Mg6Ga5Ge in Cmmm | r²SCAN | Bader volume averaged over Mg sites 6.7 Å³ | Bader volume averaged over Ga sites 29.9 Å³ | Bader volume averaged over Ge sites 32.5 Å³